{"compound": "CdZn3S2Te2", "space_group": "R3m", "method": "PBEsol", "lowest ω_opt(Γ) (< 0 if imaginary) [cm^-1]": 25.73}
{"compound": "RbZnInBr6", "space_group": "P312", "method": "PBEsol+D3(BJ)", "calculated band gap [eV]": 2.8}
{"compound": "Ta3NbTe8", "space_group": "R-3m", "method": "HSE06+D3(BJ)", "lowest ω_opt(Γ) (< 0 if imaginary) [cm^-1]": 73.80}
{"compound": "Ca2CdO3", "space_group": "P-3m1", "method": "r2SCAN", "cell length a [Å]": 3.396, "c [Å]": 8.173, "density [g/cm^3]": 4.893, "mean nearest-neighbour (NN) spacing [Å]": 2.379}
{"compound": "CaHg2Zn2Se5", "space_group": "I-4m2", "method": "TASK", "mh* (harmonic average over directions) [m_e]": 0.641}
{"compound": "Cd3MgO4", "space_group": "Pmmm", "system": "at the lattice parameters of Ca3MgO4", "method": "HSE06", "mean nearest-neighbour (NN) spacing [Å]": 2.286, "average distance from the Cd site to its 6 nearest neighbors [Å]": 2.367}
{"compound": "In2GaN3", "space_group": "P3m1", "method": "HSE06", "calculated band gap [eV]": 1.0}
{"compound": "germanium ditelluride", "space_group": "P-3m1", "method": "r2SCAN+rVV10", "remark": "without LO-TO splitting", "highest optical phonon frequency at Γ [cm^-1]": 168}
{"compound": "CdHg3SSeTe2", "space_group": "Cm", "method": "vdW-DF2", "calculated band gap [eV]": 0.0}
{"compound": "FeCoNi2", "space_group": "P4/mmm", "system": "under biaxial strain of +1% in the (001) plane", "method": "MACE-MPA-0 (machine-learned potential)", "remark": "without LO-TO splitting", "highest optical phonon frequency at Γ [cm^-1]": 249}
{"compound": "B2 rhodium aluminide", "system": "(110) in-plane biaxial strain of -3%, no out-of-plane cell relaxation", "method": "rev-vdW-DF2", "lowest ω_opt(Γ) (< 0 if imaginary) [cm^-1]": 289.0}
{"compound": "Hf2TiN2", "space_group": "R-3m", "system": "[0001], [1-100] shear strain component = +1.12%", "method": "BEEF-vdW", "remark": "doubtful: the average over energy may be far from the value at the Fermi level itself, and can even change the other way", "D(E) averaged from about 0.2 eV below to about 0.2 eV above EF [states/eV per atom]": 0.488}